| Formula | Symmetry | System | Method | Remark | E_form [eV] |
|---|---|---|---|---|---|
| 2H delafossite AuAlO2 | - | neutral H(i) defect, 32-atom supercell, referenced to the pure elements | LDA | doubtful: it includes the strain energy of another functional's geometry | 0.8 |
| nevskite (BiSe) | - | neutral H(i) defect, Bi-rich case, periodic cell with 36 atoms | PBE+D3(BJ) | - | 1.0 |
| tetragonal C1 Ge1 Si2 | #115 | neutral Si(Ge) defect, 32-atom supercell, referenced to the pure elements | optB88-vdW | doubtful: it includes the strain energy of another functional's geometry | -0.4 |
| alpha-SrSi2 | - | neutral V(Si) defect, Si-rich case, periodic cell with 24 atoms | PBEsol | doubtful | 1.1 |
| RbTlTe | Pnma | neutral Tl interstitial, 24-atom cell, from the pure elements | PBEsol | - | 1.1 |
| SnSi3 | P3m1 | neutral Sn vacancy, 36-atom cell, Si-rich | r2SCAN | doubtful | 3.2 |
| rhombohedral Ga1 In1 O3 | #155 | neutral V(Ga) defect, 40-atom supercell, referenced to the pure elements | PET-OMat-S (machine-learned potential) | - | 8.7 |
| dhcp Al | #194 | neutral V(Al) defect (site 2 of 2), 48-atom supercell, referenced to the pure elements | CHGNet 0.3.0 (machine-learned potential) | - | 0.2 |
| L12 Ag3In | - | neutral H(i) defect, In-rich case, periodic cell with 32 atoms | MACE-MPA-0 (machine-learned potential) | - | 0.6 |
| SnGeSi2O8 | C2 | neutral O interstitial, 24-atom cell, from the pure elements | PBE+D3(BJ) | doubtful: it includes the strain energy of another functional's geometry | 1.5 |
| cubic Ge1 Hf3 O8 | #215 | neutral V(Hf) defect, 24-atom supercell, referenced to the pure elements | SevenNet-l3i5 (machine-learned potential) | - | 16.9 |
| orthorhombic Mg1 O8 P2 Si1 | #38 | neutral O(i) defect, 24-atom supercell, referenced to the pure elements | r2SCAN | - | 3.1 |